DFT results

A-type La2O3, Si–vacancy defect pair (Si_La–V_O), charge +1, at a 4-fold site of O, C1 but nearly Cs symmetry
functional: RPBE at r2SCAN's lattice
⟨d(Si–O)⟩ over 3 O neighbors of the defect Si: 1.740 Å

monoclinic HfO2 in P21/c, La on Hf's site next to Si on Hf's site, charge -1, C1 symmetry
functional: HSE06 at r2SCAN's lattice
remark: the structure may be metastable in r2SCAN
⟨d(Si–O)⟩ over 3 O neighbors of the defect Si: 1.650 Å